First-principles data

Ir(111), with a quarter layer of O in fcc hollows (2×2), surface Ir atom (bonded to 9 Ir, and to Cl of the adsorbate; 1.2 Å below the adsorbate-free surface's top heavy atom; one of 2 alike) beside intact adsorbed ZrCl4, coverage 0.98 per nm²; r²SCAN ΔSCF on r²SCAN+rVV10 geometries (remark: its lab check passed, but had no case like this); Ir 4f7/2 core-level binding energy (CLBE, Fermi-level reference, aligned to one measured peak): 60.46 eV; Ir 4f7/2 chemical shift referenced to the substrate's own Ir 4f7/2 line: -0.34 eV; initial-state contribution to the Ir 4f7/2 core-level shift relative to the substrate peak: -0.39 eV; relaxation contribution to the Ir 4f7/2 chemical shift with respect to the substrate peak: 0.05 eV